Within transition-state theory on optB88-vdW//r2SCAN+rVV10, the reaction O-H* + Si(nPr)(OMe)3 → O-Si(nPr)(OMe)2* + MeOH (Si(nPr)(OMe)3 = trimethoxy(propyl)silane) on amorphous WO3 with 4.1 OH per nm² (a model of tungsten's native oxide) (1.46 nm² cell, gas at 10 Pa) (remark: r2SCAN+rVV10 missed its lab check on sticking probabilities; a higher saddle may lie on the way; an approximate top, which may be no true saddle; one patch of a glass that a learned potential made; with estimated vibrations) is found to have a lg(r_net / s⁻¹) per site, competing pathways excluded, T = 150 °C of 1.6, a lg(r_net / s⁻¹) per site, competing pathways excluded, T = 250 °C of 0.6, a lg(r_net / s⁻¹) per site, competing pathways excluded, T = 350 °C of -0.2 and a lg(r_net / s⁻¹) per site, competing pathways excluded, T = 450 °C of -0.8.

Within transition-state theory on HSE06-D3(BJ)//r2SCAN+rVV10, tricarbonyl(trimethylenemethane)ruthenium adsorbed on a full inhibitor layer of aniline (bound by aniline + OH* → C6H6N* + H2O; 3.3 per nm²), less one molecule per cell, on hydroxylated hexagonal La2O3(0001) slab with a surface OH concentration of 10.0 nm⁻² (supercell area of 1.20 nm²) (remark: not checked against measurements; the slab has a lower form; the surface has many forms, and lower ones may exist; with estimated vibrations) is found to have an activation energy for molecular desorption from the Arrhenius equation at 250 °C of 0.76 eV, a log10 of the first-order rate constant for molecular desorption in s⁻¹ at 150 °C of 8.4, a log10 of the first-order rate constant for molecular desorption in s⁻¹ at 250 °C of 10.2 and a log10 of the first-order rate constant for molecular desorption in s⁻¹ at 350 °C of 11.4.

The reaction O-H* + HfCl4 → O-HfCl3* + HCl at a full inhibitor layer of benzoic acid (bound by PhCOOH + OH* → C7H5O2* + H2O; 5.0 per nm²), less one molecule per cell, on amorphous HfO2 with 6.7 OH per nm² (1.19 nm² cell, gas at 10 Pa) was studied in transition-state theory on optB88-vdW//r2SCAN+rVV10 (remark: not checked against measurements; a higher saddle may lie on the way; a surface atom is drawn up, over an unknown barrier; an unconfirmed saddle; one patch of a glass that a learned potential made; the inhibitors move aside, over an unknown barrier; with estimated vibrations), where its lg(r_net / s⁻¹) per site, competing pathways excluded, T = 150 °C equals -2.2, its lg(r_net / s⁻¹) per site, competing pathways excluded, T = 250 °C equals -1.8 and its lg(r_net / s⁻¹) per site, competing pathways excluded, T = 350 °C equals -1.6.

Within optB88-vdW//r2SCAN+rVV10, the reaction Si-H* + Ru(EtCp)2 → Si-Ru(EtCp)* + EtCpH (Ru(EtCp)2 = bis(ethylcyclopentadienyl)ruthenium) on Si-H/NH-terminated β-Si3N4(0001) (6.0 and 6.0 nm⁻², respectively) (supercell area of 1.50 nm²) (remark: not checked against measurements) is found to have an E(adsorbed products) − E(separated reactants) of 1.14 eV, a ΔEr for non-interacting reactants going to non-interacting products of 1.71 eV and a by-product desorption energy of 0.57 eV.

Within transition-state theory on r2SCAN+rVV10, the reaction Ru(chd)(CO)2* + H2 → RuH(CO)2(chd·H)* (and then RuC8H10O2 leaves to the gas) on TiN(111), with a full layer of O in the places of the next N, and H on one O in three, carrying the product of Ru(chd)(CO)3 → Ru(chd)(CO)2* + CO (0.93 nm² slab cell, gas phase at 10 Pa) (remark: not checked against measurements; a higher saddle may lie on the way; an unconfirmed saddle; from a constrained structure, not a true saddle) is found to have a log10 of the first-order pre-exponential factor for reaction of the adsorbed species in s⁻¹ at 250 °C of 11.9 and a decadic logarithm of the rate coefficient in s⁻¹ for reaction out of the adsorbed state at 250 °C of 6.3.

Within optB88-vdW//r2SCAN+rVV10, the reaction Hf(NMe2)4 → C8H23HfN4* + H* (by C-H scission, on the surface's metal atoms; Hf(NMe2)4 = tetrakis(dimethylamido)hafnium) on bare TaN(100) (cubic, distorted) (supercell area of 1.54 nm²) (remark: r2SCAN+rVV10 missed its lab check on barriers; a structure isn't fully relaxed; its electronic state is in doubt; the ideal slab's distortion is peculiar to this cell) is found to have a transition-state energy relative to the separated reactants of -2.96 eV.

Within optB88-vdW//r2SCAN+rVV10, the reaction [C6H5N]H* + MoO2Cl2 → [C6H5N]MoOCl2(OH)* at a full inhibitor layer of aniline (bound by aniline + OH* → C6H6N* + H2O; 3.6 per nm²) on wurtzite CoO(0001) with 5.7 bridging OH per nm² (a model of native cobalt oxide) (supercell area of 1.40 nm²) (remark: not checked against measurements; an unconfirmed saddle; its electronic state is in doubt; this method nearly closes the oxide's gap) is found to have a transition-state energy relative to the separated reactants of 0.32 eV and an ETS − EIS, with the adsorbed state as initial state (IS) of 2.42 eV.

Within transition-state theory on rev-vdW-DF2//r2SCAN+rVV10, the reaction C4H7O* + H2O → C4H8O + OH* at a full inhibitor layer of butanoic acid (bound by nPrCOOH → C4H7O* + O* + ½ H2; 4.0 per nm²) on clean W(110) (1.48 nm² slab cell, gas phase at 10 Pa) (remark: r2SCAN+rVV10 missed its lab check on layers' densities and losses; the loss may only thin the layer) is found to have a lg(r_net / s⁻¹) per site, competing pathways excluded, T = 150 °C of -3.4, a lg(r_net / s⁻¹) per site, competing pathways excluded, T = 250 °C of -1.6, a lg(r_net / s⁻¹) per site, competing pathways excluded, T = 350 °C of -0.5 and a lg(r_net / s⁻¹) per site, competing pathways excluded, T = 450 °C of -0.1.

The reaction O-H* + GaCl3 → O-GaCl2* + HCl at a full inhibitor layer of (dimethylamino)trimethylsilane (bound by SiMe3(NMe2) + H* → SiC3H9* + C2H7N; 2.8 per nm²) on amorphous SiO2 surface bearing 4.1 OH groups per nm² (supercell area of 1.45 nm²) was studied in ωB97M-V//r2SCAN+rVV10 (remark: not checked against measurements; includes a rearrangement of the surface; one patch of a glass that a learned potential made; the slab has a lower form), where its transition-state energy relative to the separated reactants equals 0.07 eV, its ETS − EIS, with the adsorbed state as initial state (IS) equals 0.75 eV, its change in transition-state energy due to the inhibitor (inhibited − uninhibited, most favorable site on each) equals 0.45 eV, its E(adsorbed products) − E(separated reactants) equals -0.17 eV and its ΔEr for non-interacting reactants going to non-interacting products equals -0.27 eV.

Within HSE06-D3(BJ)//r2SCAN+rVV10, a full inhibitor layer of bis(dimethylamino)dimethylsilane (bound by SiMe2(NMe2)2 + H* → SiC4H12N* + C2H7N) on amorphous MoO3 with an OH density of 4.1 nm⁻², as a model of native Mo oxide (A = 1.46 nm², θ = 2.0 molecules nm⁻²) (remark: r2SCAN+rVV10 missed its lab check on layers' densities and losses; one patch of a glass that a learned potential made; this layer may not form) is found to have a mean energy of reaction per molecule of -1.17 eV.

The reaction Hf(NMe2)4 → C8H23HfN4* + H* (by C-H scission; Hf(NMe2)4 = tetrakis(dimethylamido)hafnium) at a full inhibitor layer of butanal (bound by butanal → C4H7O* + ½ H2; 5.4 per nm²), less one molecule per cell, on clean Pt(111) (1.67 nm² slab cell, gas phase at 10 Pa) was studied in transition-state theory on optB88-vdW//r2SCAN+rVV10 (remark: not checked against measurements; a product has no bond to the surface, and might desorb; the reference layer relaxed to a lower form; with estimated vibrations), where its log10 of the rate constant of the reverse reaction in s⁻¹ at 250 °C equals 7.1.

The reaction Ru(chd)(CO)3 → Ru(chd)(CO)2* + CO* (Ru(chd)(CO)3 = tricarbonyl(1,3-cyclohexadiene)ruthenium) at a full inhibitor layer of acetic acid (bound by AcOH → C2H3O2* + ½ H2; 6.7 per nm²), less one molecule per cell, on clean Cu(111) (supercell area of 1.48 nm²) was studied in r2SCAN+rVV10 (remark: not checked against measurements; an unconfirmed saddle), where its transition-state energy relative to the separated reactants equals 1.01 eV, its ETS − EIS, with the adsorbed state as initial state (IS) equals 1.69 eV and its change in transition-state energy due to the inhibitor (inhibited − uninhibited, most favorable site on each) equals 2.06 eV.

MoOCl4 adsorbed on Si(100)-(2×1), with one NH2 and one H on each dimer, and every NH2 on the same side of the row (1.18 nm² cell) was studied in r2SCAN+rVV10 (remark: an electron probably moves on adsorption), where its d_min(Mo_molecule–N_surface) equals 2.46 Å, its d_min(Cl_molecule–H_surface) equals 2.46 Å and its maximum Mo-Cl bond elongation upon adsorption equals 5 %.

The reaction O-H* + HfCp(OMe)3 → O-Hf(OMe)3* + CpH (HfCp(OMe)3 = (cyclopentadienyl)trimethoxohafnium) on disordered RuO2 layer on Ru(0001), with 3.8 OH per nm² (a model of ruthenium's native oxide) (supercell area of 1.57 nm²) was studied in rev-vdW-DF2//r2SCAN+rVV10 (remark: not checked against measurements; its electronic state is in doubt; one patch of a glass that a learned potential made), where its E(adsorbed products) − E(separated reactants) equals -0.73 eV and its ΔEr for non-interacting reactants going to non-interacting products, with the surface annealed equals -0.23 eV.

MoCl5 adsorbed on a full inhibitor layer of (dimethylamino)trimethylsilane (bound by SiMe3(NMe2) → SiC3H9* + C2H6N*; 1.1 per nm²) on O-precovered Mo(110) (θ = 0.5 ML, threefold hollows, 2×1 structure) (1.82 nm² slab cell, gas phase at 10 Pa) was studied in transition-state theory on optB88-vdW//r2SCAN+rVV10 (remark: not checked against measurements; with estimated vibrations), where its log10(equilibrium coverage) of the molecularly adsorbed species at 400 °C, as a fraction of sites and with reactions neglected equals 0.0.

Within transition-state theory on optB88-vdW//r2SCAN+rVV10, the reaction Hf(MeCp)2Me(OMe) → Hf(MeCp)2(OMe)* + Me* (Hf(MeCp)2Me(OMe) = methoxo(methyl)bis(methylcyclopentadienyl)hafnium) on fluorine-functionalized amorphous Al2O3 at a coverage of 7.2 F/nm² (2.22 nm² slab cell, gas phase at 10 Pa) (remark: r2SCAN+rVV10 missed its lab check on sticking probabilities; a lower path may exist; a structure isn't fully relaxed; one patch of a glass that a learned potential made; the product can fall back, so it assumes a further step that takes 1 s; the slab has a lower form; with estimated vibrations) is found to have a lg(r_net / s⁻¹) per site, competing pathways excluded, T = 150 °C of -8.7, a lg(r_net / s⁻¹) per site, competing pathways excluded, T = 250 °C of -7.0, a lg(r_net / s⁻¹) per site, competing pathways excluded, T = 350 °C of -5.9 and a lg(r_net / s⁻¹) per site, competing pathways excluded, T = 450 °C of -6.4.

Within transition-state theory on rev-vdW-DF2//r2SCAN+rVV10, MoO2Cl2 adsorbed on a full inhibitor layer of (dimethylamino)trimethylsilane (bound by SiMe3(NMe2) → SiC3H9* + C2H6N*; 1.1 per nm²) on Ru(0001)-(2×2)-O (0.25 ML, hcp sites) (supercell area of 1.76 nm²) (remark: not checked against measurements; its electronic state is in doubt; the inhibitors move aside, over an unknown barrier; with estimated vibrations) is found to have an activation energy for molecular desorption from the Arrhenius equation at 400 °C of 1.13 eV, a log10 of the first-order rate constant for molecular desorption in s⁻¹ at 250 °C of 6.2, a log10 of the first-order rate constant for molecular desorption in s⁻¹ at 400 °C of 8.7 and a log10 of the first-order rate constant for molecular desorption in s⁻¹ at 550 °C of 10.2.

Within transition-state theory on HSE06-D3(BJ)//r2SCAN+rVV10, the reaction Mo(C6H6)(C6H5)* + H2 → Mo(C6H5)(H2)* + C6H6 (with the co-reactant's H-H bond parted) on Cu2O(100) with 5.6 bridging OH per nm² (a model of copper's native oxide), carrying the product of Mo(C6H6)2 → C12H11Mo* + H* (by C-H scission) (1.43 nm² slab cell, gas phase at 10 Pa) (remark: not checked against measurements; a higher saddle may lie on the way; a lower path may exist; an approximate top, which may be no true saddle; an unconfirmed saddle; the precursor's own reaction is doubtful; with estimated vibrations) is found to have an Arrhenius activation energy Ea with the adsorbed state as initial state, T = 250 °C of 1.47 eV, a decadic logarithm of the rate coefficient in s⁻¹ for reaction out of the adsorbed state at 250 °C of -2.0 and a base-10 logarithm of the reactive sticking coefficient, 250 °C of -14.9.

Within transition-state theory on rev-vdW-DF2//r2SCAN+rVV10, MoF6 adsorbed on clean (010) surface of orthorhombic NiSi (Pnma, b < a and b < c) (supercell area of 1.13 nm²) (remark: not checked against measurements; a lower, reacted state exists; the adsorbed molecule has a nearly broken bond; the slab has a lower form) is found to have an activation energy for molecular desorption from the Arrhenius equation at 250 °C of 2.45 eV, a log10 of the first-order rate constant for molecular desorption in s⁻¹ at 150 °C of -13.5, a log10 of the first-order rate constant for molecular desorption in s⁻¹ at 250 °C of -7.8, a log10 of the first-order rate constant for molecular desorption in s⁻¹ at 350 °C of -4.1 and a log10 of the first-order rate constant for molecular desorption in s⁻¹ at 450 °C of -1.4.

The reaction O-H* + Ru(EtCp)(NC4H4) → O-Ru(NC4H4)* + EtCpH (Ru(EtCp)(NC4H4) = (ethylcyclopentadienyl)(pyrrolyl)ruthenium) on hydroxylated monoclinic ZrO2(-111), with 4.5 bridging OH per nm² (1.33 nm² cell, gas at 10 Pa) was studied in transition-state theory on ωB97M-V//r2SCAN+rVV10 (remark: r2SCAN+rVV10 missed its lab check on sticking probabilities; a higher saddle may lie on the way; an upper limit), where its lg(r_net / s⁻¹) per site, competing pathways excluded, T = 150 °C equals -17.1, its lg(r_net / s⁻¹) per site, competing pathways excluded, T = 250 °C equals -10.8 and its lg(r_net / s⁻¹) per site, competing pathways excluded, T = 350 °C equals -7.9.

Within transition-state theory on optB88-vdW//r2SCAN+rVV10, MoCl5 adsorbed on a full inhibitor layer of ethanol (bound by EtOH → C2H5O* + ½ H2; 5.4 per nm²) on bare Co(0001) (1.47 nm² cell) (remark: not checked against measurements; it binds more strongly between the inhibitors; the adsorbed precursor is ionized, so this holds only at about one per cell; with estimated vibrations) is found to have an activation energy for molecular desorption from the Arrhenius equation at 400 °C of 1.59 eV, a log10 of the first-order rate constant for molecular desorption in s⁻¹ at 250 °C of 1.5, a log10 of the first-order rate constant for molecular desorption in s⁻¹ at 400 °C of 4.9 and a log10 of the first-order rate constant for molecular desorption in s⁻¹ at 550 °C of 7.1.